{"formula": "clean NiAl(110)", "case": "surface Al atom (bonded to 6 Ni and 3 Al, and to O of the adsorbate; 0.2 Å above the adsorbate-free surface's top heavy atom) beside intact adsorbed N2O, coverage 1.08 per nm²", "xc": "r2SCAN+rVV10", "remark": "at best metastable, as a reacted form is lower", "shortest bond length Al-Ni [Å]": 2.39, "longest bond length Al-Ni [Å]": 2.80, "shortest bond length Al-Al [Å]": 2.84, "longest bond length Al-Al [Å]": 2.98, "bond length Al-O (to the adsorbate) [Å]": 1.82}